DFT results

crystal	case	theory	remark	result
As dangling bond (backed by two Ga) with added SH near the interface of Al2O3 on As-terminated GaAs(001)	in the GaAs, 0.7 Å away from interface 1 with Al2O3, top (001) face, arsenic termination	HISS	one site in one model; one charge is only metastable; a lower structure may be missing; the passivant doesn't stay bonded at the defect; the defect moves or rebonds away from this site; the same calculation in HSE06 missed its lab check	energy of the +1/0 transition level relative to the valence-band edge of GaAs -0.51 eV
V_Ga near the interface of HfO2 with the (110) face of GaAs	d = 3.3 Å from interface 2 into GaAs, bottom (110) face of GaAs facing HfO2, 4-fold As coordination	HSE06	one site in one model; a metastable level; the defect moves or rebonds away from this site; includes a wider rearrangement of the stack; not converged with the cell's size; this method missed its lab check	energy of the +3/+2 transition level relative to the valence-band edge of GaAs 0.43 eV; EC − Et (+3/+2, GaAs) 0.82 eV; +3/+2 trap level above the valence band edge of amorphous HfO2 3.57 eV; E_CBM(a-HfO2) − ε(+3/+2) 1.98 eV
Ga substituting for As near the pseudomorphic Al0.25Ga0.75As/GaAs(001) interface	0.9 Å deep in GaAs, measured from interface 1, 4-fold coordinated by Ga	HISS	one site in one model; one charge is only metastable; not converged with the cell's size; the same calculation in HSE06 missed its lab check	energy of the +2/+1 transition level relative to the valence-band edge of GaAs -0.20 eV
a P vacancy near the interface of pseudomorphic In0.5Ga0.5P on GaAs(001)	0.7 Å into the In0.5Ga0.5P from interface 1, at a site bonded to 3 Ga + 1 In	TASK	one site in one model; one charge is only metastable; the same calculation in HSE06 missed its lab check	energy of the +3/+2 transition level relative to the valence-band edge of GaAs -0.34 eV; energy of the +3/+1 transition level relative to the valence-band edge of GaAs -0.50 eV; energy of the +2/+1 transition level relative to the valence-band edge of GaAs -0.67 eV